Computed values

Compound; System; Method; Remark; Result
amorphous Ta2O5 with 4.7 OH/nm²; "reaction O-H* + Ru(EtCp)2 → O-Ru(EtCp)* + EtCpH (Ru(EtCp)2 = bis(ethylcyclopentadienyl)ruthenium) at a full inhibitor layer of acetylacetone (enol) (bound by Hacac + OH* → C5H7O2* + H2O; 3.1 per nm²), surface cell area 1.27 nm², p = 10 Pa"; transition-state theory on HSE06-D3(BJ)//r2SCAN+rVV10; "not checked against measurements; crowded by its periodic images; no saddle was found; one patch of a glass that a learned potential made; the products lie above the transition state; the slab has a lower form; with estimated vibrations"; "log10 of the net rate per site in s⁻¹ at 150 °C, ignoring competing reactions -17.9; log10 of the net rate per site in s⁻¹ at 250 °C, ignoring competing reactions -14.8; log10 of the net rate per site in s⁻¹ at 350 °C, ignoring competing reactions -12.7"
amorphous SiO2 with 4.1 OH/nm²; "reaction O-H* + Zr(NMe2)4 → O-Zr(NMe2)3* + HNMe2 (Zr(NMe2)4 = tetrakis(dimethylamido)zirconium) at a full inhibitor layer of bis(dimethylamino)dimethylsilane (bound by SiMe2(NMe2)2 + H* → SiC4H12N* + C2H7N; 2.1 per nm²), surface cell area 1.45 nm², p = 10 Pa"; transition-state theory on optB88-vdW//r2SCAN+rVV10; "not checked against measurements; one patch of a glass that a learned potential made; the slab has a lower form; with estimated vibrations"; "log10 of the net rate per site in s⁻¹ at 150 °C, ignoring competing reactions -1.1; log10 of the net rate per site in s⁻¹ at 250 °C, ignoring competing reactions -1.9; log10 of the net rate per site in s⁻¹ at 350 °C, ignoring competing reactions -2.4"
amorphous HfO2 with 6.7 OH/nm²; "reaction [I]* + Hf(NMe2)4 → NMe2* + [I]Hf(NMe2)3 (Hf(NMe2)4 = tetrakis(dimethylamido)hafnium) at a full inhibitor layer of iodoethane (bound by EtI → C2H5* + I*; 1.7 per nm²), less one molecule per cell,, surface cell area 1.19 nm², p = 10 Pa"; transition-state theory on r2SCAN+rVV10; "not checked against measurements; from a constrained structure, not a true saddle; in the adsorbed product the ligand only bridges to the surface; one patch of a glass that a learned potential made; other bonds change too; the constraint may raise the top; the separated products may be too high; with estimated vibrations"; "log10 of the net rate per site in s⁻¹ at 150 °C, ignoring competing reactions -3.3; log10 of the net rate per site in s⁻¹ at 250 °C, ignoring competing reactions -3.7; log10 of the net rate per site in s⁻¹ at 350 °C, ignoring competing reactions -4.0"
a-WO3 with 4.1 OH/nm² (W native oxide model); reaction O-H* + Mo(C6H6)2 → O-Mo(C6H6)(C6H6·H)*, surface cell area 1.46 nm², p = 10 Pa; transition-state theory on HSE06-D3(BJ)//r2SCAN+rVV10; "r2SCAN+rVV10 missed its lab check on sticking probabilities; a lower path may exist; a spin crossing wasn't calculated; a structure isn't fully relaxed; an electron probably moves on adsorption; its electronic state is in doubt; may be too low, as electrons probably enter the slab's coarsely sampled conduction band; one patch of a glass that a learned potential made; the adsorbed molecule is an ion; the path was followed in a higher electronic state; the product can fall back, so it assumes a further step that takes 1 s; with estimated vibrations"; "log10 of the net rate per site in s⁻¹ at 150 °C, ignoring competing reactions -5.0; log10 of the net rate per site in s⁻¹ at 250 °C, ignoring competing reactions -4.6; log10 of the net rate per site in s⁻¹ at 350 °C, ignoring competing reactions -5.8; log10 of the net rate per site in s⁻¹ at 450 °C, ignoring competing reactions -6.8"
amorphous Si3N4 with 4.3 NH2 and 4.3 NH per nm²; "reaction N-H* + HfCp(OMe)3 → N-Hf(C5H5)(OMe)2* + MeOH (HfCp(OMe)3 = (cyclopentadienyl)trimethoxohafnium) at a full inhibitor layer of acetic acid (bound by AcOH + NH2* → C2H3O2* + NH3; 4.3 per nm²), 1.16 nm² cell, gas at 10 Pa"; transition-state theory on optB88-vdW//r2SCAN+rVV10; "not checked against measurements; its edge-sharing tetrahedra may be unusually reactive; one patch of a glass that a learned potential made; the slab has a lower form; with estimated vibrations"; "log10 of the net rate per site in s⁻¹ at 150 °C, ignoring competing reactions -13.3; log10 of the net rate per site in s⁻¹ at 250 °C, ignoring competing reactions -12.1; log10 of the net rate per site in s⁻¹ at 350 °C, ignoring competing reactions -11.3"
bare Ru(0001) surface; "reaction AlMe3 → C3H8Al* + H* (by C-H scission; AlMe3 = trimethylaluminium) at a full inhibitor layer of bis(dimethylamino)dimethylsilane (bound by SiMe2(NMe2)2 → SiC6H17N2* + ½ H2; 1.9 per nm²), surface cell area 1.57 nm², p = 10 Pa"; transition-state theory on optB88-vdW//r2SCAN+rVV10; "not checked against measurements; an unconfirmed saddle; assumes that the H is carried off; other bonds change too; the inhibitors move aside, over an unknown barrier; with estimated vibrations"; "log10 of the net rate per site in s⁻¹ at 150 °C, ignoring competing reactions 3.4; log10 of the net rate per site in s⁻¹ at 250 °C, ignoring competing reactions 2.6; log10 of the net rate per site in s⁻¹ at 350 °C, ignoring competing reactions 2.0"
pristine C54-TiSi2(001); "reaction Ru(tmm)(CO)3 → Ru(tmm)(CO)2* + CO* (Ru(tmm)(CO)3 = tricarbonyl(trimethylenemethane)ruthenium) at a full inhibitor layer of acetylacetone (enol) (bound by Hacac → C5H7O2* + H*; 2.6 per nm²), surface cell area 1.57 nm², p = 10 Pa"; transition-state theory on r2SCAN+rVV10; "not checked against measurements; a higher saddle may lie on the way; from a constrained structure, not a true saddle; other bonds change too; the inhibitors move aside, over an unknown barrier; the product can fall back, so it assumes a further step that takes 1 s; the slab has a lower form; with estimated vibrations"; "log10 of the net rate per site in s⁻¹ at 150 °C, ignoring competing reactions -30.7; log10 of the net rate per site in s⁻¹ at 250 °C, ignoring competing reactions -27.7; log10 of the net rate per site in s⁻¹ at 350 °C, ignoring competing reactions -25.7"
bare Cu(110) surface; "reaction SiMe3(NMe2) → C5H14NSi* + H* (by C-H scission; SiMe3(NMe2) = (dimethylamino)trimethylsilane), surface cell area 1.08 nm², p = 10 Pa"; transition-state theory on r2SCAN+rVV10; "this method missed its lab check on sticking probabilities; assumes that the H is carried off"; "log10 of the net rate per site in s⁻¹ at 150 °C, ignoring competing reactions 1.8; log10 of the net rate per site in s⁻¹ at 250 °C, ignoring competing reactions 1.9; log10 of the net rate per site in s⁻¹ at 350 °C, ignoring competing reactions 1.3; log10 of the net rate per site in s⁻¹ at 450 °C, ignoring competing reactions 0.9"
hydroxylated monoclinic ZrO2(-111) with 4.5 bridging OH nm⁻²; "reaction EtOH → OEt* + H* (by O-H scission; EtOH = ethanol), surface cell area 1.33 nm², p = 10 Pa"; transition-state theory on HSE06-D3(BJ)//r2SCAN+rVV10; "r2SCAN+rVV10 missed its lab check on sticking probabilities; a lower path may exist; includes a rearrangement of the surface; the product can fall back, so it assumes a further step that takes 1 s; with estimated vibrations"; "log10 of the net rate per site in s⁻¹ at 150 °C, ignoring competing reactions -3.3; log10 of the net rate per site in s⁻¹ at 250 °C, ignoring competing reactions -2.7; log10 of the net rate per site in s⁻¹ at 350 °C, ignoring competing reactions -3.7; log10 of the net rate per site in s⁻¹ at 450 °C, ignoring competing reactions -4.8"
bare W(110); "reaction HfCp(NMe2)3 → C11H22HfN3* + H* (by C-H scission; HfCp(NMe2)3 = (cyclopentadienyl)tris(dimethylamido)hafnium) at a full inhibitor layer of trimethoxy(phenyl)silane (bound by SiPh(OMe)3 → SiC9H13O3* + ½ H2; 1.3 per nm²), less one molecule per cell,, 1.48 nm² cell, gas at 10 Pa"; transition-state theory on optB88-vdW//r2SCAN+rVV10; "not checked against measurements; a spectator ligand has slipped on or left its metal; an unconfirmed saddle; assumes that the H is carried off; with estimated vibrations"; "log10 of the net rate per site in s⁻¹ at 150 °C, ignoring competing reactions 4.1; log10 of the net rate per site in s⁻¹ at 250 °C, ignoring competing reactions 3.6; log10 of the net rate per site in s⁻¹ at 350 °C, ignoring competing reactions 2.1"
silicon (100) surface, 2×1 dimer reconstruction, with one hydrogen atom on each dimer atom; "reaction Hacac → acac* + H* (by O-H scission, opening one of the surface's Si-Si bonds; Hacac = acetylacetone (enol)), surface cell area 1.18 nm², p = 10 Pa"; transition-state theory on rev-vdW-DF2//r2SCAN+rVV10; "this method missed its lab check on sticking probabilities; the product can fall back, so it assumes a further step that takes 1 s; the saddle may be that of another motion; with estimated vibrations"; "log10 of the net rate per site in s⁻¹ at 150 °C, ignoring competing reactions -12.3; log10 of the net rate per site in s⁻¹ at 250 °C, ignoring competing reactions -10.1; log10 of the net rate per site in s⁻¹ at 350 °C, ignoring competing reactions -9.9; log10 of the net rate per site in s⁻¹ at 450 °C, ignoring competing reactions -10.4"
H/O/TiN(111) with a full O layer on the next-layer N sites and an H:O ratio of 1:3, H sitting on O; "reaction O-H* + Hf(NMe2)4 → O-Hf(NMe2)3* + HNMe2 (with further changes of bonds; Hf(NMe2)4 = tetrakis(dimethylamido)hafnium), surface cell area 0.93 nm², p = 10 Pa"; transition-state theory on rev-vdW-DF2//r2SCAN+rVV10; "this method missed its lab check on sticking probabilities; a lower, reacted state exists; an upper limit; no saddle was found; other bonds change too"; "log10 of the net rate per site in s⁻¹ at 150 °C, ignoring competing reactions 4.1; log10 of the net rate per site in s⁻¹ at 250 °C, ignoring competing reactions 4.1; log10 of the net rate per site in s⁻¹ at 350 °C, ignoring competing reactions 4.0; log10 of the net rate per site in s⁻¹ at 450 °C, ignoring competing reactions 4.0"
bare Mo(110) surface; "reaction MoOCl4 → MoOCl3* + Cl* at a full inhibitor layer of pyridine (bound by pyridine → C5H4N* + ½ H2; 4.6 per nm²), less one molecule per cell,, surface cell area 1.54 nm², p = 10 Pa"; transition-state theory on r2SCAN+rVV10; "not checked against measurements; from a constrained structure, not a true saddle; the inhibitors move aside, over an unknown barrier; with estimated vibrations"; "log10 of the net rate per site in s⁻¹ at 250 °C, ignoring competing reactions 4.2; log10 of the net rate per site in s⁻¹ at 400 °C, ignoring competing reactions 4.1; log10 of the net rate per site in s⁻¹ at 550 °C, ignoring competing reactions 4.1"
amorphous TiO2 with 4.1 OH per nm²; "reaction [C6H5N]H* + Hf(NMe2)4 → [C6H5N]Hf(NMe2)3* + HNMe2 (Hf(NMe2)4 = tetrakis(dimethylamido)hafnium) at a full inhibitor layer of aniline (bound by aniline + OH* → C6H6N* + H2O; 2.7 per nm²), 1.46 nm² cell, gas at 10 Pa"; transition-state theory on r2SCAN+rVV10; "not checked against measurements; one patch of a glass that a learned potential made; with estimated vibrations"; "log10 of the net rate per site in s⁻¹ at 150 °C, ignoring competing reactions -8.4; log10 of the net rate per site in s⁻¹ at 250 °C, ignoring competing reactions -4.3; log10 of the net rate per site in s⁻¹ at 350 °C, ignoring competing reactions -3.1"
a-Al2O3 with 7.2 F/nm²; reaction F* + HfCl4 → Cl* + HfFCl3, surface cell area 1.11 nm², p = 10 Pa; transition-state theory on optB88-vdW//r2SCAN+rVV10; "r2SCAN+rVV10 missed its lab check on sticking probabilities; a higher saddle may lie on the way; a lower path may exist; includes a rearrangement of the surface; one patch of a glass that a learned potential made; other bonds change too; the saddle may be that of another motion; the slab has a lower form; with estimated vibrations"; "log10 of the net rate per site in s⁻¹ at 150 °C, ignoring competing reactions 2.6; log10 of the net rate per site in s⁻¹ at 250 °C, ignoring competing reactions 3.8; log10 of the net rate per site in s⁻¹ at 350 °C, ignoring competing reactions 3.4; log10 of the net rate per site in s⁻¹ at 450 °C, ignoring competing reactions 2.9"
wurtzite CoO(0001) with 5.7 bridging OH per nm² (a model of cobalt's native oxide); reaction aniline → NHPh* + H* (by N-H scission), 1.40 nm² cell, gas at 10 Pa; transition-state theory on r2SCAN+rVV10; "this method missed its lab check on sticking probabilities; a lower path may exist; includes a rearrangement of the surface; the product can fall back, so it assumes a further step that takes 1 s; with estimated vibrations"; "log10 of the net rate per site in s⁻¹ at 150 °C, ignoring competing reactions -5.6; log10 of the net rate per site in s⁻¹ at 250 °C, ignoring competing reactions -5.1; log10 of the net rate per site in s⁻¹ at 350 °C, ignoring competing reactions -6.4; log10 of the net rate per site in s⁻¹ at 450 °C, ignoring competing reactions -7.5"